Calculated properties

## gaseous BeBr, name: beryllium monobromide
binary-encounter-Bethe (BEB) theory on G0W0 levels//ωB97X-D3(BJ) results
remark: this method missed its lab check
peak total electron-impact ionization cross section: 6.52 Å²

## gaseous SiH3(OH), name: silanol
binary-encounter-Bethe (BEB) theory on Hartree-Fock orbitals with an ωB97M-V threshold results
remark: this method missed its lab check
peak total electron-impact ionization cross section: 5.76 Å²

## gaseous Li(Me-amd), name: (N,N'-dimethylacetamidinato)lithium
binary-encounter-Bethe (BEB) theory on Hartree-Fock orbitals with an ωB97M-V threshold results
remark: this method missed its lab check
peak total electron-impact ionization cross section: 16.7 Å²

## gaseous SiF3(OH), name: trifluoro(hydroxy)silane
binary-encounter-Bethe (BEB) theory on G0W0 levels//ωB97X-D3(BJ) results
remark: this method missed its lab check
peak total electron-impact ionization cross section: 7.33 Å²

## gaseous Si2H6, name: disilane
binary-encounter-Bethe (BEB) theory on Hartree-Fock orbitals with an ωB97M-V threshold results
remark: this method missed its lab check
peak total electron-impact ionization cross section: 8.89 Å²

## gaseous Ni(NH3), name: amminenickel
binary-encounter-Bethe (BEB) theory on G0W0 levels//ωB97X-D3(BJ) results
remark: not checked against measurements; a ground state's spin is unsure; spin-contaminated
peak total electron-impact ionization cross section: 9.76 Å²
electron energy at the peak of the ionization cross section: 78 eV

## gaseous SeH(SiMe3), name: hydrido(trimethylsilyl)selenium
binary-encounter-Bethe (BEB) theory on Hartree-Fock orbitals with an ωB97M-V threshold results
remark: this method missed its lab check
peak total electron-impact ionization cross section: 16.5 Å²

## gaseous In(CH2SiMe3)Cl2, name: dichloro(trimethylsilylmethyl)indium
binary-encounter-Bethe (BEB) theory on G0W0 levels//ωB97X-D3(BJ) results
remark: this method missed its lab check
peak total electron-impact ionization cross section: 26.5 Å²

## gaseous PClBr2, name: dibromochlorophosphine
binary-encounter-Bethe (BEB) theory on G0W0 levels//ωB97X-D3(BJ) results
remark: this method missed its lab check
peak total electron-impact ionization cross section: 15.3 Å²

## gaseous TiHF3, name: trifluorohydridotitanium
binary-encounter-Bethe (BEB) theory on G0W0 levels//ωB97X-D3(BJ) results
remark: not checked against measurements
peak total electron-impact ionization cross section: 7.09 Å²
electron energy at the peak of the ionization cross section: 110 eV

## gaseous InMe2(CH2SiMe3), name: dimethyl(trimethylsilylmethyl)indium
binary-encounter-Bethe (BEB) theory on Hartree-Fock orbitals with an ωB97M-V threshold results
remark: this method missed its lab check
peak total electron-impact ionization cross section: 24.7 Å²

## gaseous Sn(NMe2)2, name: bis(dimethylamido)tin
binary-encounter-Bethe (BEB) theory on G0W0 levels//ωB97X-D3(BJ) results
remark: this method missed its lab check
peak total electron-impact ionization cross section: 22.3 Å²